Simulation summary

DFT-LDA gives NaK5O2Po [P4/mmm, tetragonal] a volume of 29.5 Å³ per atom.
LAK gives Ni5SiAs [P4/mmm, tetragonal] a volume of 12.1 Å³ per atom.